Sn3Ge13 in Cm, neutral Ge vacancy (site 6 of 13), 48-atom cell, Ge-rich by DFT (r2SCAN) => formation energy 2.2 eV